Calculated properties

We ran HISS on oxygen vacancy with incorporated nitrogen near the interface between amorphous Al₂O₃ and the amorphous InGaZn₄O₇ beneath it (1.9 angstroms inside the Al₂O₃ (amorphous) from interface 1) (remark: one site in one model; shallow levels aren't counted; includes a wider rearrangement of the stack) and found that its thermodynamically stable charge state with E_F at the valence band maximum of amorphous InGaZn₄O₇ is 4 e and its defect charge state with the Fermi level at the conduction band edge of amorphous InGaZn₄O₇ is -1 e.